Simulation summary

| Crystal | Space group | Theory | Mean distance from Bi to its 5 nearest neighbours [Å] | Mean distance from Sb to its 5 nearest neighbours [Å] |
|---|---|---|---|---|
| monoclinic BiSb3S8 | Cm | HSE06+D3 | 2.754 | 2.685 |